DFT results

With HSE06 hybrid DFT, we obtain for a defect pair of O replacing As and B replacing Ga (O_As–B_Ga) in GaAs (charge 0, spin 1/2, about C3v symmetry, nucleus: As with 1 B at 2.06 Å and 3 Ga at 2.47 to 2.49 Å, 2.06 Å from the atom with the most spin, mean of 3 alike) (remark: this charge is never the stable one) a ⁷⁵As nuclear quadrupole coupling constant of 5.34 MHz, an asymmetry parameter η of 0.27, a local spin population from Voronoi analysis of 0.001 electrons, a l = 0 projected spin population in the atom's PAW sphere of -0.002 electrons, a local p-channel spin population (PAW-sphere projection) of -0.019 electrons and an integrated d spin density inside the atomic PAW sphere of 0.009 electrons.